Computed values

| Crystal | Space group | Theory | Remark | CBM effective mass [mₑ] |
|---|---|---|---|---|
| Mo3S4SeTe | Cm | rVV10 | doubtful | 0.67 |